First-principles data

| crystal | theory | remark | result |
|---|---|---|---|
| interstitial H in amorphous InGaZnO4 (cooled at 270 K/ps) | r2SCAN | a learned potential made the glass; not checked against measurements; the RPA puts such levels lower in energy | SD over sites of the (+1/-1) CTL (hydridic H only at q = -1) 0.19 eV |
| interstitial H in a non-crystalline In-Ga-Zn mixed oxide (In:Ga:Zn = 1:1:2 by moles of metal) | HSE06 | a learned potential made the glass; not checked against measurements; the RPA puts such levels lower in energy; some of its traps are shallow in r2SCAN, and may ionise in a larger cell | standard deviation over sites of the Fermi level at which charge states +1 and -1 have equal formation energy 0.23 eV; transition energy E(+1/-1), standard deviation over sites, after any downhill jump in each charge state 0.23 eV |
| interstitial O in amorphous In-Ga oxide (In:Ga = 1:2) | DD-PBE0 | a learned potential made the glass; not checked against measurements, and a related check on crystals missed | standard deviation over sites of the Fermi level at which charge states 0 and -2 have equal formation energy 0.20 eV; RMS deviation of E(0/-2) − E_V from its site average 0.21 eV |
| interstitial H in a non-crystalline In-Ga-Zn mixed oxide (In:Ga:Zn = 3:2:1 by moles of metal) | HISS | a learned potential made the glass; not checked against measurements | SD over sites of the (+1/-1) CTL (hydridic H only at q = -1) 0.17 eV |
| interstitial oxygen in amorphous indium zinc oxide (In:Zn = 1:2) | HISS | a learned potential made the glass; not checked against measurements, and a related check on crystals missed | standard deviation over sites of the Fermi level at which charge states 0 and -2 have equal formation energy 0.31 eV; RMS deviation of E(0/-2) − E_V from its site average 0.28 eV |
| two H trapped at one O vacancy in amorphous In–Ga–O with an In:Ga cation ratio of 2:1 | r2SCAN | a learned potential made the glass; not checked against measurements; the RPA puts such levels lower in energy | standard deviation over sites of the Fermi level at which charge states +2 and 0 have equal formation energy 0.14 eV; transition energy E(+2/0), standard deviation over sites, after any downhill jump in each charge state 0.17 eV |
| two H trapped at one O vacancy in amorphous Ga–Zn–O with an Ga:Zn cation ratio of 5:1 | HSE06 | a learned potential made the glass; not checked against measurements; the RPA puts such levels lower in energy | standard deviation over sites of the Fermi level at which charge states +2 and 0 have equal formation energy 0.24 eV; transition energy E(+2/0), standard deviation over sites, after any downhill jump in each charge state 0.31 eV |
| interstitial H in amorphous In-Zn oxide (In:Zn = 1:1) | HSE06 (relaxed in HSE06) | a learned potential made the glass; not checked against measurements; the RPA puts such levels lower in energy; some of its traps are shallow in r2SCAN, and may ionise in a larger cell | standard deviation over sites of the Fermi level at which charge states +1 and -1 have equal formation energy 0.25 eV; transition energy E(+1/-1), standard deviation over sites, after any downhill jump in each charge state 0.25 eV; SD over sites of the (+1/-1) CTL (hydridic H only at q = -1) 0.21 eV |
| an O vacancy holding two H in amorphous In-Zn oxide (In:Zn = 1:3) | HISS | a learned potential made the glass; not checked against measurements | standard deviation over sites of the Fermi level at which charge states +2 and 0 have equal formation energy 0.18 eV; transition energy E(+2/0), standard deviation over sites, after any downhill jump in each charge state 0.10 eV |
| an O vacancy holding one H in amorphous In-Sn-Zn oxide (In:Sn:Zn = 3:1:2) | HSE06 | a learned potential made the glass; not checked against measurements; the RPA puts such levels lower in energy; some of its traps are shallow in r2SCAN, and may ionise in a larger cell | standard deviation over sites of the Fermi level at which charge states +1 and -1 have equal formation energy 0.36 eV; transition energy E(+1/-1), standard deviation over sites, after any downhill jump in each charge state 0.33 eV |
| interstitial H in a non-crystalline In-Ga-Zn mixed oxide (In:Ga:Zn = 5:1:3 by moles of metal) | DD-PBE0 | a learned potential made the glass; not checked against measurements | SD over sites of the (+1/-1) CTL (hydridic H only at q = -1) 0.19 eV |
| substitutional nitrogen impurity (N_O) in amorphous In-Ga-Zn-O of composition In:Ga:Zn = 10:1:1 | HSE06 | a learned potential made the glass; not checked against measurements, and a related check on crystals missed | standard deviation over sites of the Fermi level at which charge states +1 and -1 have equal formation energy 0.28 eV; RMS deviation of E(+1/-1) − E_V from its site average 0.28 eV |
| V_O containing one H in amorphous In_1Ga_1Zn_4O_x | DD-PBE0 | a learned potential made the glass; not checked against measurements; some of its traps are shallow in r2SCAN, and may ionise in a larger cell | standard deviation over sites of the Fermi level at which charge states +1 and -1 have equal formation energy 0.20 eV; transition energy E(+1/-1), standard deviation over sites, after any downhill jump in each charge state 0.18 eV |
| oxygen vacancy in amorphous mixed In–Zn oxide, metal ratio In:Zn = 5:1 | HSE06 (relaxed in HSE06) | a learned potential made the glass; not checked against measurements; the RPA puts such levels lower in energy; leaves out sites that trap nothing; some of its traps are shallow in r2SCAN, and may ionise in a larger cell | standard deviation over sites of the Fermi level at which charge states +2 and 0 have equal formation energy 0.50 eV; transition energy E(+2/0), standard deviation over sites, after any downhill jump in each charge state 0.39 eV; site-to-site spread (SD) of the +2/0 CTL, both charge states held at one site 0.44 eV |
| O vacancy in amorphous In–Ga–Zn–O with a cation ratio In:Ga:Zn of 5:1:6 | HSE06 | a learned potential made the glass; not checked against measurements; the RPA puts such levels lower in energy; leaves out sites that trap nothing; some of its traps are shallow in r2SCAN, and may ionise in a larger cell | standard deviation over sites of the Fermi level at which charge states +2 and 0 have equal formation energy 0.34 eV; transition energy E(+2/0), standard deviation over sites, after any downhill jump in each charge state 0.35 eV; site-to-site spread (SD) of the +2/0 CTL, both charge states held at one site 0.31 eV |
| V_O+2H complex in a-InGaZnO (In:Ga:Zn = 3:1:1) | HSE06 | a learned potential made the glass; not checked against measurements; the RPA puts such levels lower in energy | standard deviation over sites of the Fermi level at which charge states +2 and 0 have equal formation energy 0.28 eV; transition energy E(+2/0), standard deviation over sites, after any downhill jump in each charge state 0.36 eV |
| interstitial O in a non-crystalline In-Ga-Zn mixed oxide (In:Ga:Zn = 1:4:1 by moles of metal) | HSE06 | a learned potential made the glass; not checked against measurements, and a related check on crystals missed | standard deviation over sites of the Fermi level at which charge states 0 and -2 have equal formation energy 0.25 eV; RMS deviation of E(0/-2) − E_V from its site average 0.33 eV |
| interstitial H in amorphous In-Ga-Zn oxide (In:Ga:Zn = 1:3:6) | HSE06 | a learned potential made the glass; not checked against measurements; the RPA puts such levels lower in energy; some of its traps are shallow in r2SCAN, and may ionise in a larger cell | standard deviation over sites of the Fermi level at which charge states +1 and -1 have equal formation energy 0.21 eV; transition energy E(+1/-1), standard deviation over sites, after any downhill jump in each charge state 0.21 eV |
| substitutional fluorine impurity (F_O) in amorphous In-Ga-Zn-O of composition In:Ga:Zn = 1:2:1 | HSE06 | a learned potential made the glass; not checked against measurements; some of its traps are shallow in r2SCAN, and may ionise in a larger cell | standard deviation over sites of the Fermi level at which charge states +1 and -1 have equal formation energy 0.23 eV |
| two H trapped at one O vacancy in amorphous In–Zn–O with an In:Zn cation ratio of 2:1 | DD-PBE0 | a learned potential made the glass; not checked against measurements | standard deviation over sites of the Fermi level at which charge states +2 and 0 have equal formation energy 0.10 eV; transition energy E(+2/0), standard deviation over sites, after any downhill jump in each charge state 0.17 eV |
| substitutional nitrogen impurity (N_O) in amorphous In-Ga-Zn-O of composition In:Ga:Zn = 4:1:1 | HSE06 | a learned potential made the glass; not checked against measurements, and a related check on crystals missed | standard deviation over sites of the Fermi level at which charge states +1 and -1 have equal formation energy 0.24 eV; RMS deviation of E(+1/-1) − E_V from its site average 0.26 eV |
| substitutional N on the O site in amorphous Ga-Zn-O (Ga:Zn = 1:5) | DD-PBE0 | a learned potential made the glass; not checked against measurements, and a related check on crystals missed | standard deviation over sites of the Fermi level at which charge states +1 and -1 have equal formation energy 0.36 eV; RMS deviation of E(+1/-1) − E_V from its site average 0.37 eV |
| interstitial H in amorphous In-Ga-Zn oxide (In:Ga:Zn = 3:1:2) | HISS | a learned potential made the glass; not checked against measurements; some of its traps are shallow in r2SCAN, and may ionise in a larger cell | standard deviation over sites of the Fermi level at which charge states +1 and -1 have equal formation energy 0.25 eV; transition energy E(+1/-1), standard deviation over sites, after any downhill jump in each charge state 0.24 eV |
| H_O defect, a single H in place of O, in a-Ga2O3 | HSE06 | a learned potential made the glass; not checked against measurements; the RPA puts such levels lower in energy | standard deviation over sites of the Fermi level at which charge states +1 and -1 have equal formation energy 0.30 eV; transition energy E(+1/-1), standard deviation over sites, after any downhill jump in each charge state 0.25 eV |